Computed values

(0001) face of beta-Si<sub>3</sub>N<sub>4</sub> bearing 6.0 OH and 6.0 NH species per square nanometre, N atom (in C8H25N4Ti; bonded to H, 2 C and Ti; donating an H bond to O) of reacted Ti(NMe2)4 (turned into C8H25N4Ti (with H from the slab, on O)), areal coverage of 0.67 per square nanometer
functional: r2SCAN ΔSCF on r2SCAN+rVV10 geometries
remark: its lab check passed, but had no case like this; the surface is metastable, as it has a lower form; other products may be lower
N 1s BE (vs. E<sub>vac</sub> of the adsorbate-free surface, one-point calibration to experiment): 405.62 eV
N 1s core-level shift with respect to the substrate line: 2.79 eV
initial-state contribution to the substrate-referenced nitrogen 1s binding-energy shift: 1.97 eV
final-state contribution to the N 1s core-level shift relative to the substrate peak: 0.82 eV

clean TiN(100), N atom (in C9H17N2Zr; bonded to 2 C and Zr, and to Ti of the surface; one of 2 alike) of the adsorbed product of the step ZrCp(NMe2)3 → Zr(C5H5)(NMe2)2* + NMe2*, areal coverage of 0.86 per square nanometer
functional: r2SCAN ΔSCF on r2SCAN+rVV10 geometries
remark: its lab check passed, but had no case like this; the program warned about the relaxation's electronic state; the product may have lower forms
binding energy of the N 1s photoemission line (zero at the Fermi level, calibrated using one measured line): 399.01 eV
N 1s core-level shift with respect to the substrate line: 1.80 eV
initial-state contribution to the substrate-referenced nitrogen 1s binding-energy shift: 0.76 eV
final-state contribution to the N 1s core-level shift relative to the substrate peak: 1.04 eV